DFT results

WMo3S4Se4 (space group P3m1), +3% uniaxial strain along [11-20] by GFN1-xTB (tight binding) (remark: doubtful: it relaxed to a cell whose proportions differ from the given one's by over 8%) → V/N 19 A^3/atom
macedonite (O3PbTi), +2% biaxial strain parallel to (110), zero out-of-plane strain by GGA-PBEsol → mean nearest-neighbour (NN) spacing 1.993 Å, smallest first-neighbour distance of titanium 1.748 Å, maximum first-shell bond length around titanium 1.992 Å
Ba4CaO5 (space group I4/mmm) by SevenNet-0 (machine-learned potential) → V/N 21 A^3/atom
Mo2Se8VW (space group #187), +1.5% biaxial strain parallel to (0001), zero out-of-plane strain by rVV10 → net magnetization 0.1 Bohr magnetons per atom